Calculated properties

formula; symmetry; case; theory; remark; work function Φ [eV]; measured
θ-TaN; P-6m2; (11-20) surface, 4.4 Å film; WC; -; 3.8; TaN (phase not stated): work function 4.3 eV (film, approximate, gate metal)
HfZr2N3; Immm; (001) surface, 9.6 Å film; PBEsol; -; 2.8; -
AlVC2; P63mc; (10-10) surface, 14.3 Å film; PBEsol; doubtful; 5.2; -
PbSi3C3Sn; P3m1; two-dimensional crystal, layer number N = 1; r²SCAN; doubtful; 4.1; -